Computed values

TaAgGa2 (space group P4/mmm) was studied in GGA-PBEsol, where its θD from elastic constants equals 302.1 K.